DFT results

r²SCAN+rVV10 predicts that In adatom on freestanding pristine 1H-MoS₂ monolayer, biaxially stretched by 6% (where the adatom comes to rest) (remark: the spin state depends on the k-mesh) has an In magnetic moment (Hirshfeld) of 0.00 Bohr magnetons and a net spin magnetization of 1 Bohr magnetons.